{"compound": "Sr3Hf2PbO9", "space_group": "P-3m1, No. 164", "method": "HSE06", "average volume per atom [Å³ per atom]": 14.2}